Within PET-MAD-S 1.6 (machine-learned potential), LuCdGe in P63mc (remark: without LO-TO splitting) is found to have a top zone-centre optical mode of 181 cm⁻¹.
Within PET-MAD-S 1.6 (machine-learned potential), In2AsSb in P3m1 (remark: without LO-TO splitting) is found to have a top zone-centre optical mode of 205 cm⁻¹.